Computed values

Task: estimate the r²SCAN result for a Nb-on-Ta substitution (Nb_Ta) in monoclinic WTaZr2C4 [P2/m, #10] (1-in-4 replacement).
Answer: unit-cell parameter a 5.553 angstrom, unit-cell edge length b 3.208 angstrom, c 5.589 angstrom, mean dopant-site bond length (CN = 6) 2.245 angstrom and volumetric strain based on volume per atom 0.091 %

Task: estimate the GGA-PBEsol result for the (100) surface of Rh2InSn [I4/mmm] (8.7 Å film).
Answer: density of states within about 0.2 eV of the Fermi energy 0.570 states/eV per atom

Q: What does r²SCAN give for a tetragonal CoCrV4(110) slab [P4/mmm, #123] (d_slab = 6.1 Å) (remark: doubtful)?
A: The γ_surf is 2.60 J m-2.

Q: What does HSE give for a hexagonal Sc4C2SSe(11-20) slab [P-6m2, #187] (d_slab = 3.4 Å)?
A: The electron affinity (EA) is 2.53 eV.

Task: estimate the r²SCAN result for the (100) surface of Cd2ZnSeTe2 [I-4m2] (11.0 Å film).
Answer: γ_surf 0.31 J m-2

Task: estimate the r2SCAN+D3(BJ)-ATM result for an orthorhombic Ga2NP(110) slab [Pmc2_1, #26] (d_slab = 9.1 Å).
Answer: ionization potential 5.54 eV

Q: What does BEEF-vdW give for a tetragonal germanium phosphide(110) slab [I4mm, #107] (d_slab = 10.0 Å)?
A: The density of states within about 0.2 eV of the Fermi energy is 0.350 states/eV per atom.

Task: estimate the r2SCAN+SOC result for the (110) surface of Sc2Hf2N3 [C2/m] (9.1 Å film).
Answer: calculated band gap Eg 0.00 eV

Q: What does r²SCAN give for an orthorhombic CuYS2(001) slab [P2_12_12_1, #19] (d_slab = 18.5 Å)?
A: The γ_surf is 0.61 J m-2.

Task: estimate the r²SCAN result for a monoclinic Bi2Mg2Sr(110) slab [C2/m, #12] (d_slab = 9.0 Å).
Answer: γ_surf 0.46 J m-2

Task: estimate the r2SCAN+rVV10 result for rhombohedral GeBi2Se4 [R3m, #160].
Answer: formation energy per atom -0.33 eV/atom

Q: What does HSE give for the (001) surface of Ba2TaO4 [I4/mmm] (19.9 Å film)?
A: The calculated band gap Eg is 0.00 eV.

Q: What does vdW-DF-cx give for hexagonal lutetium scandate [P6_3/mmc, #194] (remark: doubtful: it includes the strain energy of another functional's geometry)?
A: The formation energy per atom is -3.74 eV/atom.

Task: estimate the LDA result for rhombohedral YNaSSe [R3m, #160].
Answer: hole conductivity effective mass (directional harmonic mean) 0.496 m0

Task: estimate the GGA-PBEsol result for an orthorhombic AlYC(110) slab [Cmcm, #63] (d_slab = 6.5 Å).
Answer: density of states within about 0.2 eV of the Fermi energy 0.400 states/eV per atom

Task: estimate the r2SCAN+rVV10 result for a tetragonal Ag4Au5Ge(101) slab [P4/mmm, #123] (d_slab = 11.4 Å).
Answer: density of states within about 0.2 eV of the Fermi energy 0.316 states/eV per atom

Task: estimate the HSE result for an orthorhombic Cd3Mg2Te5(100) slab [Imm2, #44] (d_slab = 4.6 Å).
Answer: electron affinity (EA) 3.02 eV

Task: estimate the LDA result for the (11-20) surface of Co5Cu2 [R-3m] (4.9 Å film).
Answer: net spin moment 1.19 μ_B/atom

Task: estimate the HSE result for a neutral missing S atom (v_S) (next to 1 Ca and 5 Pb) in tetragonal Pb4CaS5 [I4/m, #87] (supercell size: 30 atoms).
Answer: calculated widest gap in the density of states around EF 0.889 eV and calculated ε(lowest unoccupied) − ε(highest occupied) 0.889 eV

Q: What does HSE give for a K-on-Ba substitution (K_Ba) in orthorhombic Sn2PbBaO6 [Pmm2, #25] (1-in-4 replacement)?
A: The calculated widest gap in the density of states around EF is 2.491 eV, the calculated ε(lowest unoccupied) − ε(highest occupied) is 0.000 eV and the largest local magnetic moment (spin contribution) is 0.057 μ_B.

Task: estimate the vdW-DF2 result for tetragonal lanthanum tantalate [I4_1/a, #88].
Answer: calculated minimum direct band gap 4.841 eV

Q: What does vdW-DF2 give for triclinic Zr5HfC5 [P-1, #2]?
A: The density of states within about 0.4 eV of the Fermi energy is 0.334 states/eV per atom.

Q: What does GGA-PBEsol give for the (100) surface of LaZrSi [P4/nmm] (4.3 Å film)?
A: The γ_surf is 1.29 J m-2.

Q: What does BLYP give for a trigonal SnPbK2As2(11-20) slab [P3m1, #156] (d_slab = 10.5 Å)?
A: The γ_surf is 0.28 J m-2.